First-principles data

Crystal	Space group	Case	Theory	Ionization potential (IP) [eV]	experimental value
(11$\bar{2}$0) 2H-YCuO$_{2}$ surface	P6$_{3}$/mmc, #194	3.5 Å slab	HISS	6.26	-
GaSF	-	freestanding sheet	HISS	9.78	-
(010) BiTeS surface	C2/m, #12	4.3 Å slab	rMS-RPBEl	4.43	-
(001) TlZnCl$_{3}$ surface	C2/m, #12	4.9 Å slab	DFT (PBEsol)	7.01	-
(11$\bar{2}$0) CsHgTlCl$_{6}$ surface	P312, #149	13.7 Å slab	N12-SX	8.08	-
Ca$_{4}$GeS$_{5}$	-	(100) thin film, thickness t ≈ 9 Å (ordered-cell indices), Pb substitution at the outermost Ca sites	AM05	4.14	-
KZnP	P63/mmc	(11-20) surface, 6.1 Å film	r2SCAN+rVV10	4.11	-
(11$\bar{2}$0) In$_{2}$O$_{3}$ surface	R$\bar{3}$, #148	11.1 Å slab	r2SCAN+D3(BJ)-ATM	6.94	In2O3 (Ia-3): ionisation energy = 8.15 eV